{"formula": "indium-gallium-zinc-oxygen glass (14.3 at.% In, 14.3 at.% Ga, 14.3 at.% Zn and 57.1 at.% O)", "case": "germanium substitutional on gallium", "xc": "HSE", "remark": "this method failed its lab check; a learned potential made the glass; only 2 of 6 sites gave a value", "standard deviation of the (+1/-1) charge transition level above the VBM across sites [eV]": 0.05}
{"formula": "non-crystalline N57.14Si42.86", "case": "Ce substituting for Si (CeSi)", "xc": "HSE", "remark": "this method failed its lab check in oxides; a learned potential made the glass; the carrier often lies away from the defect", "standard deviation of the (+1/0) charge transition level above the VBM across sites [eV]": 0.35}